First-principles data

C4H4CdCl2N6 in C2/c; r²SCAN+rVV10; distance between the nearest carbon and hydrogen atoms: 1.08 Å; distance between the nearest carbon and nitrogen atoms: 1.30 Å; distance between the nearest cadmium and nitrogen atoms: 2.36 Å; distance between the nearest cadmium and chlorine atoms: 2.58 Å
PbSbO2At in Cmcm; r2SCAN; distance between the nearest antimony and oxygen atoms: 2.12 Å; distance between the nearest lead and oxygen atoms: 2.56 Å; distance between the nearest lead and astatine atoms: 3.46 Å
ScMgZrIr in F-43m; r2SCAN; distance between the nearest magnesium and zirconium atoms: 2.90 Å; distance between the nearest scandium and iridium atoms: 2.90 Å; distance between the nearest scandium and magnesium atoms: 2.90 Å
BaLaCuTe3 in Cmcm; r²SCAN+rVV10; distance between the nearest copper and tellurium atoms: 2.65 Å; distance between the nearest lanthanum and tellurium atoms: 3.14 Å; distance between the nearest barium and tellurium atoms: 3.47 Å
Rb2Cd3SiAs4 in Cm; r²SCAN+rVV10; distance between the nearest silicon and arsenic atoms: 2.39 Å; distance between the nearest cadmium and arsenic atoms: 2.57 Å; distance between the nearest rubidium and arsenic atoms: 3.34 Å
CaGaTeO6 in P-31c; r2SCAN; distance between the nearest tellurium and oxygen atoms: 1.92 Å; distance between the nearest gallium and oxygen atoms: 1.98 Å; distance between the nearest calcium and oxygen atoms: 2.37 Å
BaCuZn in P-6m2; r2SCAN; distance between the nearest copper and zinc atoms: 2.58 Å; distance between the nearest barium and copper atoms: 3.45 Å
BaPbCr2O8 in C2/m; r2SCAN; distance between the nearest chromium and oxygen atoms: 1.63 Å; distance between the nearest lead and oxygen atoms: 2.50 Å; distance between the nearest barium and oxygen atoms: 2.70 Å